Simulation summary

Calculations on a surface Al atom (bonded to 3 O, and to Cl of the adsorbate; 0.3 Å above the adsorbate-free surface's top heavy atom) beside intact adsorbed MoOCl4 on clean α-Al₂O₃(0001) slab (0.73 nm⁻² coverage) with HSE06 ΔSCF on r2SCAN+rVV10 geometries (remark: its lab check passed, but had no case like this; partly dissociated, with a bond stretched by over 18%; a bond of the surface opens) yield an Al 2p3/2 relative binding energy (substrate line set to zero) of 0.15 eV.